DFT results

## YZnSn2 (P4/nmm), +0.5% biaxial strain in the (001) plane
DFT (r2SCAN) results
volume: 23.4 Å³/atom

## delafossite PdCoO2 (No. 166), at 5 GPa
DFT (r2SCAN) results
volume: 10.0 Å³/atom

## Mg2CdHgZn2Te6 (No. 3), +2.4% biaxial strain in the (001) plane
PET-OMat-S (machine-learned potential) results
volume: 30.6 Å³/atom

## LiAgS (No. 31)
DFT (r2SCAN) results
volume: 17.8 Å³/atom

## LaYCoNiSe6 (No. 146)
PET-OMat-S (machine-learned potential) results
volume: 20.9 Å³/atom

## Cu2Ga2Se3S (C2), at 3 GPa
DFT (r2SCAN) results
volume: 20.2 Å³/atom

## TiIn3 (No. 139)
HSE12s results
volume: 20.9 Å³/atom

## YGaAl2N4 (No. 25), +2.4% uniaxial strain along [010]
DFT (PBEsol) results
volume: 12.3 Å³/atom